Crystal	Space group	System	Method	Remark	Substitution energy [eV]
Sr2ZnTe2F2	P-4m2	Cl substituting for F (site 2 of 2), 1 in 8	HSE06	doubtful: it includes the strain energy of another functional's geometry	2.97
A15 Mo<sub>3</sub>Ge	-	Y replacing Mo (YMo), substitution level 1/24	PET-OMat-S (machine-learned potential)	-	1.27
Sc4As3Te	P63/mmc	Pb substituting for As (site 1 of 2), 1 in 18	BEEF-vdW	doubtful: it includes the strain energy of another functional's geometry	2.70
HfNiSi2	P4/nmm	Co substituting for Ni, 1 in 8	SevenNet-0 (machine-learned potential)	-	-0.05
Ir<sub>3</sub>Pt	#139	Cu replacing Pt (CuPt), substitution level 1/8	GGA-PBEsol	-	0.23
Ti<sub>2</sub>NbZn<sub>3</sub>	#123	Zr replacing Ti (ZrTi), substitution level 1/8	r²SCAN	-	0.04
La4Sb3Bi	I4/mmm	Si substituting for Sb (site 2 of 2), 1 in 12	MACE-MPA-0 (machine-learned potential)	-	1.95
BaAg3In4	P4/mmm	Rb substituting for Ba, 1 in 4	optPBE-vdW	-	1.30
TiCoSi	P-62m	Cd substituting for Si (next to 3 Co and 6 Ti), 1 in 9	SOGGA11	doubtful: it includes the strain energy of another functional's geometry	3.35
TiPt<sub>9</sub>Pd<sub>2</sub>	#123	In replacing Pd (InPd), substitution level 1/4	GGA-PBEsol	-	-1.16
Ca2AlGeP	P-1	Si substituting for Al, 1 in 6	r2SCAN+SOC	doubtful: it includes the strain energy of another functional's geometry	1.02
spinel Mg<sub>2</sub>VO<sub>4</sub>	-	Ni replacing vanadium (Ni<sub>V</sub>), substitution level 1/4	r²SCAN	-	4.36
TiPt<sub>5</sub>P	#123	Te replacing P (TeP), substitution level 1/4	HSE06	-	2.62
La2Rh2Pd4B	P4/mmm	In substituting for Pd (13-fold site), 1 in 16	r²SCAN	-	0.86
HfTiTa<sub>2</sub>Ge<sub>2</sub>	#107	Pb replacing Ta (PbTa), substitution level 1/10	r²SCAN	-	2.98
Ta<sub>3</sub>ZnC<sub>2</sub>	#194	N replacing C (NC), substitution level 1/16	TM	doubtful: it includes the strain energy of another functional's geometry	-0.57
Zr<sub>5</sub>Al<sub>2</sub>Sn	#69	Ti replacing Zr (TiZr) (14-fold site), substitution level 1/20	GGA-PBEsol	-	0.24
In3Ga2AlAs6	P2	Mg substituting for In (site 2 of 2), 1 in 6	r²SCAN	-	0.19
CoSn2	I4/mcm	Ti substituting for Sn, 1 in 16	GGA-PBEsol	-	-0.46
CaCu2AlS4	I-42m	Ga substituting for Al, 1 in 4	r2SCAN+D3(BJ)-ATM	-	1.03
Nb4NiInC2	P-6m2	Co substituting for Ni, 1 in 4	HSE06	-	0.88
alpha-tungsten diphosphide	-	Sn replacing P (SnP) (8-fold site), substitution level 1/24	PET-MAD-S 1.6 (machine-learned potential)	-	1.47
rock-salt lead selenide	#225	P replacing Pb (PPb), substitution level 1/16	MS1	doubtful: it includes the strain energy of another functional's geometry	2.36
Ta<sub>2</sub>NbVN<sub>4</sub>	#187	Fe replacing vanadium (Fe<sub>V</sub>), substitution level 1/4	HSE06	doubtful: the cell isn't fully relaxed	2.84
lithium orthotantalate	#13	P replacing O (PO) (5-fold site), substitution level 1/16	HSE06	doubtful: it includes the strain energy of another functional's geometry	7.74
orthorhombic SiSe2	Ibam	Mg substituting for Si, 1 in 12	HSE06+D3(BJ)	doubtful: it includes the strain energy of another functional's geometry	1.40
Al4Zr2C5	R-3m	Bi substituting for Zr, 1 in 6	optB86b-vdW	doubtful: it includes the strain energy of another functional's geometry	6.89
Sc<sub>5</sub>S<sub>6</sub>	#12	In replacing Sc (InSc) (site 3 of 3), substitution level 1/15	GGA-PBEsol	-	4.41
NiSeS	#198	Co replacing Ni (CoNi), substitution level 1/8	r2SCAN+rVV10	-	-0.18
KNa<sub>4</sub>I<sub>5</sub>	#71	Cs replacing K (CsK), substitution level 1/5	HSE06	-	0.25
Fe<sub>4</sub>AlSi<sub>3</sub>	#123	In replacing Al (InAl), substitution level 1/4	PET-OMat-S (machine-learned potential)	-	3.02
UNi2Si2	Fmmm	Ge substituting for Si, 1 in 12	MACE-MPA-0 (machine-learned potential)	-	0.58